Computed values

Task: estimate the PBE+D3(BJ) result for a neutral hafnium vacancy (V_Hf) in HfZrSe₂Te₂ (P2/m) (periodic cell with 24 atoms).
Answer: average outward relaxation of the first-neighbor shell around the defect 0.042 Å and maximum change in position of a host atom 0.351 Å

Q: What does PBE+D3(BJ) give for neutral antisite selenium on the molybdenum sublattice (Se_Mo) in 2H-molybdenum diselenide (periodic cell with 24 atoms)?
A: The average outward relaxation of the first-neighbor shell around the defect is 0.096 Å and the maximum change in position of a host atom is 0.166 Å.

Task: estimate the LDA result for a neutral F vacancy in fluorite SrF2 (Fm-3m) (24-atom cell).
Answer: average outward relaxation of the first-neighbor shell around the defect 0.021 Å and maximum change in position of a host atom 0.021 Å

Task: estimate the r2SCAN result for a neutral silicon vacancy (V_Si) (site 5 of 10) in SnPbSi₁₀Ge₁₂ (P1) (periodic cell with 24 atoms).
Answer: average outward relaxation of the first-neighbor shell around the defect -0.281 Å and maximum change in position of a host atom 0.449 Å

Q: What does PBE give for a neutral carbon vacancy (V_C) in Si₄GeC₃ (P4̄3m) (periodic cell with 32 atoms)?
A: The average outward relaxation of the first-neighbor shell around the defect is 0.084 Å and the maximum change in position of a host atom is 0.424 Å.

Task: estimate the PBE+D3(BJ) result for a neutral sulfur vacancy (V_S) in 2H-tantalum disulfide (P6₃/mmc) (periodic cell with 24 atoms).
Answer: average outward relaxation of the first-neighbor shell around the defect 0.176 Å and maximum change in position of a host atom 0.406 Å

Q: What does PBEsol give for neutral antisite gallium on the aluminum sublattice (Ga_Al) in GaAlP₂ (R3m) (periodic cell with 28 atoms)?
A: The average outward relaxation of the first-neighbor shell around the defect is -0.012 Å and the maximum change in position of a host atom is 0.019 Å.

Task: estimate the r2SCAN result for a neutral Al-on-Ga antisite (site 2 of 2) in In2Ga2AlAs5 (Cm) (30-atom cell).
Answer: average outward relaxation of the first-neighbor shell around the defect -0.004 Å and maximum change in position of a host atom 0.005 Å

Q: What does PBE give for a neutral germanium vacancy (V_Ge) (next to 4 Ge) in Ge₂Si (Cm) (periodic cell with 30 atoms)?
A: The average outward relaxation of the first-neighbor shell around the defect is -0.256 Å and the maximum change in position of a host atom is 0.388 Å.

Q: What does PBEsol give for neutral antisite antimony on the arsenic sublattice (Sb_As) in Ga₃Al₂As₂Sb₃ (Cm) (periodic cell with 30 atoms)?
A: The average outward relaxation of the first-neighbor shell around the defect is 0.140 Å and the maximum change in position of a host atom is 0.156 Å.

Q: What does PBE give for a neutral Si-on-Ge antisite in Si3GeSn2 (P3m1) (24-atom cell)?
A: The average outward relaxation of the first-neighbor shell around the defect is -0.037 Å and the maximum change in position of a host atom is 0.048 Å.

Task: estimate the PBEsol result for a neutral copper vacancy (V_Cu) in γ-copper(I) iodide (F4̄3m) (periodic cell with 32 atoms).
Answer: average outward relaxation of the first-neighbor shell around the defect -0.066 Å and maximum change in position of a host atom 0.066 Å

Task: estimate the PBE result for a neutral oxygen vacancy (V_O) (next to 3 Mg and 1 Pb) in Mg₄SnPbO₈ (F4̄3m) (periodic cell with 28 atoms).
Answer: average outward relaxation of the first-neighbor shell around the defect 0.069 Å and maximum change in position of a host atom 0.267 Å

Q: What does PBE give for a neutral Ni vacancy (site 2 of 3) in Ni3SO6 (R3) (40-atom cell)?
A: The average outward relaxation of the first-neighbor shell around the defect is 0.130 Å and the maximum change in position of a host atom is 0.180 Å.

Task: estimate the r2SCAN result for a neutral antimony vacancy (V_Sb) in GeSb₂Te₄ (GST124) (R3̄m) (periodic cell with 28 atoms).
Answer: average outward relaxation of the first-neighbor shell around the defect -0.152 Å and maximum change in position of a host atom 0.276 Å

Task: estimate the rev-vdW-DF2 result for a neutral tungsten vacancy (V_W) in 2H-tungsten diselenide (periodic cell with 24 atoms).
Answer: average outward relaxation of the first-neighbor shell around the defect -0.027 Å and maximum change in position of a host atom 0.058 Å

Task: estimate the PBEsol result for a neutral antimony vacancy (V_Sb) (site 1 of 2) in Ga₃SbAs₂ (P3m1) (periodic cell with 48 atoms).
Answer: average outward relaxation of the first-neighbor shell around the defect -0.434 Å and maximum change in position of a host atom 0.661 Å

Q: What does PBEsol give for a neutral Mo vacancy (site 1 of 2) in RuMo3Si8 (Cmmm) (24-atom cell)?
A: The average outward relaxation of the first-neighbor shell around the defect is -0.119 Å and the maximum change in position of a host atom is 0.179 Å.

Task: estimate the r2SCAN result for a neutral oxygen vacancy (V_O) (site 1 of 2) in AlInGa₂O₆ (R3) (periodic cell with 40 atoms).
Answer: average outward relaxation of the first-neighbor shell around the defect -0.084 Å and maximum change in position of a host atom 0.477 Å

Task: estimate the PBE result for neutral antisite scandium on the yttrium sublattice (Sc_Y) in Y₂Sc₂InN₅ (C2/m) (periodic cell with 30 atoms).
Answer: average outward relaxation of the first-neighbor shell around the defect -0.071 Å and maximum change in position of a host atom 0.079 Å

Task: estimate the PBE result for neutral antisite vanadium on the tantalum sublattice in Ta₂VOs (Fm3̄m) (periodic cell with 32 atoms).
Answer: average outward relaxation of the first-neighbor shell around the defect -0.030 Å and maximum change in position of a host atom 0.041 Å

Q: What does PBEsol give for a neutral germanium vacancy (V_Ge) (4-fold site) in Ge₅SiN₈ (F4̄3m) (periodic cell with 28 atoms)?
A: The average outward relaxation of the first-neighbor shell around the defect is 0.207 Å and the maximum change in position of a host atom is 0.215 Å.

Q: What does PBEsol give for a neutral Mg vacancy in KMgH3 (Pm-3m) (40-atom cell)?
A: The average outward relaxation of the first-neighbor shell around the defect is 0.125 Å and the maximum change in position of a host atom is 0.125 Å.

Task: estimate the r2SCAN result for a neutral Rh vacancy in Rh3Al (P63/mmc) (24-atom cell).
Answer: average outward relaxation of the first-neighbor shell around the defect -0.030 Å and maximum change in position of a host atom 0.062 Å

Task: estimate the r2SCAN result for a neutral calcium vacancy (V_Ca) (site 2 of 2) in Ca₃LaSi₈ (P4̄m2) (periodic cell with 24 atoms).
Answer: average outward relaxation of the first-neighbor shell around the defect -0.035 Å and maximum change in position of a host atom 0.137 Å

Q: What does PBEsol give for a neutral zinc vacancy (V_Zn) in CdZnO₂ (R3m) (periodic cell with 28 atoms)?
A: The average outward relaxation of the first-neighbor shell around the defect is 0.386 Å and the maximum change in position of a host atom is 0.435 Å.

Task: estimate the PBE result for a neutral Cd vacancy in CdMnO2 (C2/m) (32-atom cell).
Answer: average outward relaxation of the first-neighbor shell around the defect 0.265 Å and maximum change in position of a host atom 0.356 Å

Q: What does r2SCAN give for a neutral gold vacancy (V_Au) in gold(I) oxide in the cuprite structure (periodic cell with 24 atoms) (remark: doubtful)?
A: The average outward relaxation of the first-neighbor shell around the defect is -0.138 Å and the maximum change in position of a host atom is 0.138 Å.

Q: What does PBE give for a neutral aluminum vacancy (V_Al) (site 1 of 2) in Ni₃Al₄ (P1̄) (periodic cell with 35 atoms)?
A: The average outward relaxation of the first-neighbor shell around the defect is -0.075 Å and the maximum change in position of a host atom is 0.160 Å.

Task: estimate the PBE+D3(BJ) result for neutral antisite tin on the germanium sublattice (Sn_Ge) (next to 1 S and 5 Se) in SnGeSSe₃ (Pm) (periodic cell with 24 atoms).
Answer: average outward relaxation of the first-neighbor shell around the defect 0.091 Å and maximum change in position of a host atom 0.104 Å

Task: estimate the PBEsol result for a neutral niobium vacancy (V_Nb) in Cu₃NbSe₂S₂ (Cmm2) (periodic cell with 32 atoms).
Answer: average outward relaxation of the first-neighbor shell around the defect -0.133 Å and maximum change in position of a host atom 0.214 Å

Q: What does PBEsol give for a neutral lithium vacancy (V_Li) (site 1 of 2) in Li₂TaNbO₆ (R3) (periodic cell with 40 atoms)?
A: The average outward relaxation of the first-neighbor shell around the defect is 0.109 Å and the maximum change in position of a host atom is 0.145 Å.